{"compound": "Al2WHfN4", "space_group": "P3m1, no. 156", "method": "r2SCAN", "volume [Å³ per atom]": 10}